crystal, space group, system, method, remark, result
La3Si2, P4/mbm, -, GGA-PBEsol, without LO-TO splitting, highest zone-center phonon 333 cm-1
ordered Rb0.8Na0.2I, Immm, -, HSE06, -, theoretical band gap 4.72 eV
Sn2Ge3C, P3m1, -, MACE-MPA-0 (machine-learned potential), -, formation energy 0.38 eV/atom
β-Ga2Se3, Cc, +2% uniaxial strain parallel to [001], r²SCAN, -, electron effective mass 0.18 m_e